Calculated properties

With PBE0-D3(BJ) on r2SCAN+rVV10 geometries, we obtain for the reaction B-O + CH3OH → B-OCH3 + H-O of one molecule with one B-O bond in BPSG with an atomic ratio B:P:Si = 3:2:14 (modeled as Si28B6P4O75) (at a representative 1.36 Å B–O bond, attacked B coordinated by 3 O, leaving O by 1 B and 1 Si, B–O–Si angle 124°) (remark: the glass is a bond-switching model) a calculated band gap at Γ of the host cell before the molecule is added of 7.73 eV, a calculated cell bandgap at the Γ point with the molecule adjacent, prior to reaction of 7.19 eV, a calculated E_g(Γ) at the transition state of 7.74 eV and a calculated Γ-point electronic gap of the cell in the reaction's final state of 7.74 eV.
Calculations on an O atom (bonded to 3 Ga and 1 Zn; 3.79 Å from the defect) at interstitial H (charge -1; as H on metal; nearest metals Ga at 1.7 Å, Ga at 1.8 Å, Zn at 2.7 Å, Zn at 3.0 Å and Ga at 3.1 Å) in amorphous Ga-Zn mixed oxide with a molar Ga-to-Zn ratio of 2:1 with HSE06 on r2SCAN geometries (remark: such values missed their lab check; a learned potential made the glass; usually not the lowest form at this charge; the sign means little, as η is near 1) yield a ¹⁷O C_Q of 4.04 MHz.
With HSE06-D3(BJ)//r2SCAN+rVV10, we obtain for the reaction Sr(CO)2* + 2 F* → Sr vacancy + SrF2(CO)2(g) at a top Sr atom (originally bonded to 7 F) on (111) SrF2 surface (surface unit cell of 1.29 nm²) (remark: not checked against measurements; a state may be metastable) a desorption energy of the volatile etch product of 4.64 eV.
Calculations on a Mn atom occupying a Ga lattice site adjacent to a P atom occupying a N lattice site in α-gallium mononitride (charge +1, spin 3/2, about Cs symmetry, nucleus: Mn with 3 N at 1.88 to 1.89 Å and 1 P at 2.21 Å, part of the defect and with the most spin) with HSE06 yield a local spin population from Voronoi analysis of 3.176 electrons, a local s-channel spin population (PAW-sphere projection) of 0.026 electrons, an atomic p spin population ρ_p (PAW sphere) of 0.028 electrons and a d contribution to the site's PAW-sphere spin magnetisation of 3.065 electrons.
Calculations on adsorbed SiHSiH on Rh(100) with r2SCAN+rVV10//rev-vdW-DF2 (remark: the same calculation in rev-vdW-DF2 missed its lab check; an adsorbate has partly split) yield a formation energy referenced to gas-phase SiH4 and H2 of -5.55 eV.
Calculations on an O atom (bonded to 3 Hf at 2.04 to 2.07 Å; 2.6 Å from the defect's centre; 3.6 Å into the amorphous HfO2 from the interface) at an O vacancy (charge 0; 5.3 Å into the amorphous HfO2 from the interface) in a stack of HfO2/Si(001) interface with r2SCAN ΔSCF on HSE06 geometries (remark: atoms' shifts narrowly missed their lab check; one small model of the interface) yield an O 1s core-level shift with respect to the mean binding energy in the interior of a-HfO2 without the defect of -0.29 eV.
Calculations on a C atom occupying an O lattice site adjacent to a Ti atom occupying a Zr lattice site in m-zirconium(IV) oxide (lowest formation energy configuration for each q) with HSE06 (remark: its two charges lie on unlike sites or axes; not checked against measurements) yield a Fermi level above E_V at which the stable charge state changes between +2 and -2, for a hydrostatic volume change of -1.5% of 3.275 eV, a Fermi level above E_V at which the stable charge state changes between +2 and -2, for a hydrostatic volume change of +1.5% of 3.229 eV, a (+2/-2) charge transition level above the VBM at -2% biaxial strain in the (001) plane of 3.364 eV, a (+2/-2) charge transition level above the VBM at +2% biaxial strain in the (001) plane of 3.198 eV, a Fermi level above E_V at which the stable charge state changes between +2 and -2, at -1% strain under uniaxial stress along [100] of 3.270 eV and a Fermi level above E_V at which the stable charge state changes between +2 and -2, at +1% strain under uniaxial stress along [100] of 3.222 eV.
With HISS + transition-state theory with a kT/h prefactor, we obtain for a Si dangling bond back-bonded to three O atoms near the Si(001)/SiO2 interface, model 4 (3.3 Å into the amorphous SiO2 from interface 1, total charge 0, reaction: Si• + HF → Si-F + H) (remark: one path at one site in one model; the released atom ends up bonded, not free; the reactants have a lower arrangement; not checked against measurements) a log10 of the ZPE-corrected forward rate constant in s⁻¹ at 125 °C of 2.6 and a log10 of the ZPE-corrected forward rate constant in s⁻¹ at 400 °C of 7.0.
Calculations on the band of the Ru-C stretch of CH3 bonded to Ru (one mode per cell) at the reacting site after the step InMe3 → InMe2* + Me* on Ru(0001) covered by a quarter monolayer of hcp-hollow O in a (2×2) structure (1.0 nm² supercell) with r2SCAN+rVV10 (remark: not checked against measurements; the product may have lower forms) yield an IR intensity per cell with the field normal to the surface of 2.0 km/mol.
Calculations on chlorine diffusion along the Σ11 (113)[1-10] symmetric tilt grain boundary in face-centered cubic iridium with PBEsol (remark: the same calculation in r2SCAN missed its lab check) yield an E_segr vs the solute in its ground-state site in bulk Ir (<0 = bound) of -1.13 eV.
With r2SCAN+rVV10, we obtain for the band of the antisymmetric Ge-O stretch of OH bonded to Ge (one mode per cell) at the reacting site after the step Ge-O-H* + HfCl4 → Ge-O-HfCl3* + HCl (earlier: GeCl4 binds at O-H and loses Cl as HCl, then H2O replaces the grafted group's Cl with OH, releasing HCl (three times)) on α-cristobalite SiO2(101) slab bearing 4.9 single silanols (≡Si-OH) per square nanometer of surface (1.6 nm² supercell) (remark: such values missed their lab check in r2SCAN+rVV10; the product may have lower forms) a harmonic wavenumber of 780 cm^-1.
Calculations on an interstitial W atom in monoclinic hafnium(IV) oxide (#14) (spin-polarized, total moment 0 μB at charge state 0 and 1 μB at charge state -1) with DD-r2SCAN (remark: the spin is unsure; a lower electronic state was found; from an extrapolated curve; such barriers missed their lab check, and real ones can be far lower) yield a classical thermal barrier for electron capture from the 1D configuration-coordinate model, starting charge state 0 of 0.08 eV and a nonradiative electron capture barrier in the Marcus approximation, charge state 0 before capture of 0.02 eV.
Calculations on an O atom (bonded to 2 In and 1 Ga; 1.87 Å from the defect) at interstitial H (charge -1; as a hydroxyl; nearest metals In at 2.5 Å, Ga at 2.6 Å, In at 2.6 Å, In at 2.7 Å and In at 3.3 Å) in amorphous In-Ga mixed oxide with a molar In-to-Ga ratio of 2:1 with HSE06 on r2SCAN geometries (remark: such values missed their lab check; a learned potential made the glass; metals trap two of the electrons, and in HSE06 such forms are almost never as stable as charge +1) yield a ¹⁷O C_Q of 5.41 MHz.
With r2SCAN, we obtain for a Ge atom occupying a Zr lattice site in zirconium boride (#191) (Δμ_i ≤ 0 and vacancy E_f ≥ 0 as the only bounds on the rich limits, no limits from other compounds) (remark: not checked against measurements; may not be converged with the cell's size) a solution energy of Ge under Zr-rich conditions, relative to bulk Ge of 6.62 eV and a solution energy of Ge under B-rich conditions, relative to bulk Ge of 3.42 eV.
With r2SCAN, we obtain for a free-standing 1.13 nm thick (10-11) film of NbSi2 (P6222) (29 atomic layers, both faces Si-terminated and cut 0.67 Å above the next Si layer, 300 K, current along [1-210], by projection on atomic spheres) (remark: partly reconstructed from the ideal cut) a G_layer/G_total (ballistic, layer 19 from the top, Si) of 0.6 %, a G_layer/G_total (ballistic, layer 20 from the top, Si) of 0.8 %, a G_layer/G_total (ballistic, layer 21 from the top, Si) of 0.7 %, a G_layer/G_total (ballistic, layer 22 from the top, Si) of 0.9 %, a G_layer/G_total (ballistic, layer 23 from the top, Nb) of 8.0 % and a G_layer/G_total (ballistic, layer 24 from the top, Nb) of 16.4 %.
With PBE0-D3(BJ)/SMD//B3LYP-D4, we obtain for the aqueous cleavage of the Sn-O bond of Sn(OH)3-OSn(OH)2CH3 (a cluster model of a tin-oxo resist) by H2O2 (keeping its O-O bond) (3 added explicit waters, c(etchant) = 1 mol/L, via initial addition of the new group to the metal) (remark: this method missed its lab check; includes the metal's uptake of water; the metal may hold too few waters; forms with a further bridge, which can be much lower, were left out) a ΔG_RC relative to isolated reactants (T = 25 °C) of -41.5 kJ mol⁻¹, a relative Gibbs energy of TS1 (Sn-O formation, 25 °C, separated reactants taken as zero) of -7.3 kJ mol⁻¹, a Gibbs free energy change at 25 °C from the separated reactants to the second intermediate, with the bond intact and a new non-water ligand on the metal center of -35.4 kJ mol⁻¹, a ΔG(TS3, Sn–O cleavage) vs. separated reactants at 25 °C of 2.0 kJ mol⁻¹ and a product-complex free energy at 25 °C, referenced to the free reactants of -19.6 kJ mol⁻¹.